{"compound": "Ba2TeSe2", "space_group": "I4/mmm", "system": "holes", "method": "r2SCAN + spin-orbit coupling", "Seebeck coefficient at 300 K and a carrier concentration of 1e+18 cm⁻³ [μV K⁻¹]": 543, "Seebeck coefficient at 300 K and a carrier concentration of 1e+19 cm⁻³ [μV K⁻¹]": 353, "Seebeck coefficient at 300 K and a carrier concentration of 1e+20 cm⁻³ [μV K⁻¹]": 209, "Seebeck coefficient at 300 K and a carrier concentration of 1e+21 cm⁻³ [μV K⁻¹]": 73}